DFT results

Calculations on tetragonal La₂Ni₃PdGe₄ in P-4m2 with r2SCAN yield an average partial charge on lanthanum by Bader partitioning of 1.55 e, an average partial charge on nickel by Bader partitioning of -0.41 e, an average partial charge on palladium by Bader partitioning of -0.67 e and an average partial charge on germanium by Bader partitioning of -0.30 e. Calculations on tetragonal BaRh₂Si₂ in I4/mmm with r2SCAN yield an average partial charge on barium by Bader partitioning of 1.29 e, an average partial charge on rhodium by Bader partitioning of -1.03 e and an average partial charge on silicon by Bader partitioning of 0.38 e. Calculations on CaCu8Zn4 in I4/mmm with r2SCAN yield an average partial charge on calcium by Bader partitioning of 1.40 e, an average partial charge on copper by Bader partitioning of -0.18 e and an average partial charge on zinc by Bader partitioning of 0.00 e. Calculations on tetragonal YPt₂Cu in P4/mmm with r2SCAN yield an average partial charge on yttrium by Bader partitioning of 1.76 e, an average partial charge on platinum by Bader partitioning of -0.92 e and an average partial charge on copper by Bader partitioning of 0.08 e. With r2SCAN, we obtain for monoclinic La₅Os₂O₁₂ in C2/m an average partial charge on lanthanum by Bader partitioning of 2.15 e, an average partial charge on osmium by Bader partitioning of 2.06 e and an average partial charge on oxygen by Bader partitioning of -1.24 e. Calculations on Ir2InB in Imm2 with r2SCAN yield an average partial charge on iridium by Bader partitioning of -0.47 e, an average partial charge on indium by Bader partitioning of 0.68 e and an average partial charge on boron by Bader partitioning of 0.26 e. Calculations on orthorhombic Ca₆SbSe₄ in Cmcm with r2SCAN+rVV10 yield an average partial charge on calcium by Bader partitioning of 1.42 e, an average partial charge on antimony by Bader partitioning of -2.10 e and an average partial charge on selenium by Bader partitioning of -1.53 e. With r2SCAN+rVV10, we obtain for monoclinic CoC₆O₂N₆H₈ in C2/m an average partial charge on cobalt by Bader partitioning of 1.49 e, an average partial charge on carbon by Bader partitioning of 1.32 e, an average partial charge on oxygen by Bader partitioning of -1.19 e, an average partial charge on nitrogen by Bader partitioning of -1.43 e and an average partial charge on hydrogen by Bader partitioning of 0.20 e. With r2SCAN, we obtain for rhombohedral Fr₂LiAl₃F₁₂ in R-3m an average partial charge on francium by Bader partitioning of 0.96 e, an average partial charge on lithium by Bader partitioning of 0.93 e, an average partial charge on aluminum by Bader partitioning of 2.64 e and an average partial charge on fluorine by Bader partitioning of -0.90 e. Calculations on triclinic C₁₀H₆N₂O₄S in P-1 with r2SCAN+rVV10 yield an average partial charge on carbon by Bader partitioning of 0.31 e, an average partial charge on hydrogen by Bader partitioning of 0.19 e, an average partial charge on oxygen by Bader partitioning of -0.85 e, an average partial charge on nitrogen by Bader partitioning of -0.48 e and an average partial charge on sulfur by Bader partitioning of 0.18 e. Calculations on orthorhombic CaGaAlS₄ in Cmcm with r2SCAN yield an average partial charge on calcium by Bader partitioning of 1.54 e, an average partial charge on gallium by Bader partitioning of 1.36 e, an average partial charge on aluminum by Bader partitioning of 2.35 e and an average partial charge on sulfur by Bader partitioning of -1.31 e. Calculations on orthorhombic Fr(NH₃)₂NH₂ in C222₁ with r2SCAN+rVV10 yield an average partial charge on francium by Bader partitioning of 0.87 e, an average partial charge on nitrogen by Bader partitioning of -1.25 e and an average partial charge on hydrogen by Bader partitioning of 0.36 e.